Computed values

| crystal | space group | theory | r2SCAN high-frequency relative permittivity |
|---|---|---|---|
| strontium metaniobate | P6₃/mcm, #193 | DFT-r2SCAN | 4.10 |
| MgB2C2 | Pnnm | DFT-r2SCAN | 7.70 |
| SmSI-type hafnium nitride chloride | - | DFT-r2SCAN | 4.85 |
| Rb₆(O₂)Br₄ | C2/c, #15 | DFT-r2SCAN | 2.51 |
| CsNaCdO₂ | C2/m, #12 | DFT-r2SCAN | 3.72 |
| Ra2BaAg3P3 | P-62m | DFT-r2SCAN | 11.13 |
| CaSi₂B₂O₈ | Pnma, #62 | DFT-r2SCAN | 2.70 |
| γ-Be₂(BO₃)F | - | DFT-r2SCAN | 2.21 |